Calculated properties

(2×2)-O/Ru(0001) (0.25 ML, hcp hollow), S atom (bonded to H and C, and to Ru of the surface; donating an H bond to O) of intact adsorbed EtSH, coverage = 0.99/nm2 by r2SCAN ΔSCF on r2SCAN+rVV10 geometries (remark: its lab check passed, but had no case like this) => binding energy Eb of the sulfur 2p3/2 level with respect to the Fermi energy after calibration to one experimental line 163.28 eV
Mo(110), with half a layer of O in threefold hollows (2×1), S atom (in F3S; bonded to 3 F, and to O of the surface) of reacted SF6 (split into F3S (on O) and 3 × F (on Mo)), coverage 0.89 per nm² by r2SCAN ΔSCF on r2SCAN+rVV10 geometries (remark: its lab check passed, but had no case like this; other products may be lower) => binding energy Eb of the sulfur 2p3/2 level with respect to the Fermi energy after calibration to one experimental line 168.21 eV
Ir(111), with a quarter layer of O in fcc hollows (2×2), S atom (bonded to H and C, and to Ir of the surface) of intact adsorbed EtSH, coverage 0.98 per nm² by r2SCAN ΔSCF on r2SCAN+rVV10 geometries (remark: its lab check passed, but had no case like this) => binding energy Eb of the sulfur 2p3/2 level with respect to the Fermi energy after calibration to one experimental line 163.48 eV
a-SiO2 (4.1 OH/nm²), S atom (bonded to O and Si of the surface) of adsorbed atomic S, coverage = 0.69/nm2 by PBEsol ΔSCF on r2SCAN+rVV10 geometries (remark: its lab check passed, but had no case like this; one small patch, and a learned potential made the glass; the surface is metastable, as it has a lower form; a bond of the surface opens) => S 2p3/2 BE (vs. E_vac of the adsorbate-free surface, one-point calibration to experiment) 169.79 eV
bare Cu(111), S atom (bonded to 2 O, and to Cu of the surface) of intact adsorbed SO2, coverage 1.14 per nm² by RPBE ΔSCF on r2SCAN+rVV10 geometries => binding energy Eb of the sulfur 2p3/2 level with respect to the Fermi energy after calibration to one experimental line 164.00 eV
amorphous Al2O3 with 7.2 OH per nm², S atom (in CH3O3S; bonded to 3 O and C) of reacted MeSO3H (split into CH3O3S (on Al) and H (on O)), coverage 0.90 per nm² by HSE06 ΔSCF on r2SCAN+rVV10 geometries (remark: its lab check passed, but had no case like this; one small patch, and a learned potential made the glass; the surface is metastable, as it has a lower form; other products may be lower) => S 2p3/2 BE (vs. E_vac of the adsorbate-free surface, one-point calibration to experiment) 174.18 eV